Compound  Symmetry  Case  Method  Remark  Diffusion activation energy at the equilibrium vacancy concentration under Ta-rich conditions [eV]  Diffusion activation energy at the equilibrium vacancy concentration under N-rich conditions [eV]
TaN (tantalum(III) nitride)  #189  vacancy-mediated Rh diffusion, on Ta's site, paired with a vacancy of Ta, rich limits set by the pure elements or spontaneous vacancies, ignoring other compounds  optB86b-vdW on r2SCAN geometries  the same calculation in r2SCAN missed its lab check; may not be converged with the cell's size; diffusion in real samples may be far faster  6.36  3.68